Within r2SCAN+rVV10, Pd₃Re in C2/m is found to have a total magnetic moment per atom of 0.0 μB/atom.
Within phonons at Γ and the response to a field (r2SCAN+rVV10), ottemannite S₃Sn₂ in Pnma (temperature: 300, bands: hse06, carriers: electrons, doping: 19) is found to have a relative permittivity ε_r (static, AMSET input) of 19.0 and an effective polar optical phonon energy of 25 meV.
Within r2SCAN0, of the electrons alone, at long wavelengths, orthorhombic AlDyO₃ is found to have a linear birefringence of 0.027 and a refraction index of 1.895.
Ag₄HgI₆ in Cc was studied in r²SCAN, where its K_0 equals 18 GPa.
double perovskite Ba₂InO₆Ta was studied in derived from AMSET without the carriers' screening of phonons (r2SCAN's bands fitted to HSE06's, with spin-orbit coupling), and from the phonons' Boltzmann equation (r2SCAN), where its ZT_max (p-type, T = 900 K, κ_ph scaled from 300 K) equals 0.283.
BiGeLa in Cmcm was studied in r2SCAN, from the optical spectrum, where its ħω_p (Drude) equals 4.79 eV.
Within r²SCAN, CaRhAl in Pbcm is found to have a spread of the SC gap Δ(k) over the FS (r2SCAN, incl. any SOC correction) of 66 %, an intrinsic London penetration depth from r²SCAN, with any correction for spin-orbit coupling of 76 nm, a clean-limit coherence length (r2SCAN, with any SOC correction) of 155 nm, a λ⟨ω²⟩ of 195 meV² and an α²F-weighted log-average phonon energy from r2SCAN, including any correction for SOC of 13.7 meV.
BiLi₃S₃ in P3̄1m was studied in r²SCAN, where its K_0 equals 44 GPa.